r2SCAN meta-GGA run on orthorhombic CaMgCd (space group Amm2) finished: average volume per atom = 26 Å^3/atom